DFT results

BeIn2O4 (Pnma) | r²SCAN | shear modulus: 64 GPa | Young's modulus: 170 GPa
Li2MnTe2 (P-3m1) | HSE06 | computed least direct gap: 2.82 eV
Mg3Si4H4Br6 (P-3m1) | HSE06 | computed least direct gap: 3.17 eV | computed band gap with spin-orbit coupling: 2.88 eV
KBa2VO5 (I4/mcm) | r²SCAN | shear modulus: 31 GPa | Young's modulus: 80 GPa
Y3V4O12 (P21) | r²SCAN | shear modulus: 90 GPa | Young's modulus: 232 GPa
Cs4Ge9 (I4mm) | HSE06 | computed least direct gap: 2.38 eV | computed band gap with spin-orbit coupling: 2.01 eV | density: 4.03 g/cm³ | energy above competing phases: -25 meV/atom
Sc3ON2 (Immm) | r²SCAN, for its lowest face | surface energy: 1.39 J/m² | work function: 1.50 eV
Ba3Y2Ge3O12 (Ia-3d) | r²SCAN | volume: 15.3 Å³/atom
BaAu2SnSe4 (011) (C2221) | r²SCAN | ionization energy: 5.74 eV
NdTaO4 (Pbca) | HSE06 (remark: 4f levels left out) | computed least direct gap: 6.14 eV
Li2Co12Ni7 (P3m1) | r²SCAN | volume: 10.9 Å³/atom
LiSbO3 (Pnna), (010) surface | r²SCAN+rVV10 | surface energy: 1.50 J/m2
CsCu5AuP2 (P4/nmm) | r²SCAN | net magnetic moment: 0.00 μB/atom
CsKSiAs2 (100) (C2/m) | r²SCAN+rVV10 (remark: about 0.7 eV less on a face of like energy) | semilocal ionisation energy: 2.31 eV | semilocal electron affinity: 1.11 eV
Cd3Zn4Al4Se12 (P1) | HSE06 | computed least direct gap: 2.95 eV
Zr3SiC (Cmcm) | r²SCAN | net magnetic moment: 0.00 μB/atom
Na2WO4 (P-1) | r²SCAN | net magnetic moment: 0.00 μB/atom
CsAl2Ti2F15 (C2) | r²SCAN | formation energy: -3.71 eV/atom
Bi6TiO14 (R32) | r²SCAN | volume: 14.9 Å³/atom
LiIr2Sn2Ge2 (R-3m) | r²SCAN | bulk modulus: 136 GPa
K2Ba3F8 (P-3m1) | r²SCAN+rVV10 | net magnetic moment: 0.00 μB/atom
AgMgGe22O46 (P2/m) | r²SCANh (remark: the magnetic order is undecided) | net magnetic moment: 0.01 μB/atom
Mg3Cu2 (C2/m) | LDA | shear modulus: 31 GPa | Young's modulus: 81 GPa
Li12Cu10Te11 (P1) | DD-r²SCANH with spin-orbit coupling | excess of the least direct gap over the band gap by DD-r2SCANH: 0.23 eV
TaNbC2 (I41/amd) | r²SCAN | net magnetic moment: 0.00 μB/atom
Sc3TiAs4 (01-18) (R-3m) | r²SCAN (remark: on (01−18), next to As and Sc) | barrier to splitting gaseous H2 in r2SCAN: 1.76 eV | barrier to splitting adsorbed H2 in r2SCAN: 1.93 eV | transition-state energy for splitting H2 in r2SCAN: 1.76 eV | energy of H2's fragments side by side in r2SCAN: 1.76 eV
CaMnGeO5 (C2/c) | r²SCAN+U | formation energy: -2.34 eV/atom
Cs5Ir14O28 (P-6) | r²SCAN (remark: the magnetic order is undecided) | net magnetic moment: 0.19 μB/atom
Mn2Pd (Immm) | r²SCAN | energy above competing phases: 11 meV/atom | states at Fermi level: 0.59 per eV per atom
BaTi2O5 (C2) | PBEsol | bulk modulus: 130 GPa
chalcopyrite CuBS2 | an optimally tuned hybrid (PBE-based) | tuned share of exact exchange at short range: 24.3 % | spread of the Wannier function that it's tuned on: 3.99 Å²
Hf3NbC4 (Cmmm), (201) surface | r²SCAN | work function: 3.61 eV